First-principles data

crystal & system & theory & result \\
\hline
gaseous Ti(OiPr)2 & name: diisopropoxotitanium & ωB97M-V//ωB97X-D3(BJ) & Ti 4s contribution to the hole orbital after ionisation without geometry relaxation 51 %; Ti 3d contribution to the hole orbital after ionisation without geometry relaxation 45 %; r.m.s. radius of the orbital that loses an electron on vertical ionisation 1.6 angstrom \\
gaseous TiO & name: titanium monoxide & ωB97M-V//ωB97X-D3(BJ) & Ti 4s contribution to the hole orbital after ionisation without geometry relaxation 83 %; Ti 3d contribution to the hole orbital after ionisation without geometry relaxation 6 %; hole-orbital weight outside the occupied free-atom shells (vertical ionization) 8 %; r.m.s. radius of the orbital that loses an electron on vertical ionisation 1.9 angstrom \\